{"compound": "C6H2B2Cl2O4", "space_group": "P-1", "system": "at 2 GPa", "method": "LDA", "remark": "doubtful", "harmonic average of the effective mass of holes over crystal directions [mₑ]": 1.266}
{"compound": "SbAlO3", "space_group": "R3m", "method": "GGA-PBEsol", "harmonic average of the effective mass of holes over crystal directions [mₑ]": 1.192, "median photon energy hν for optical transitions [eV]": 6.417}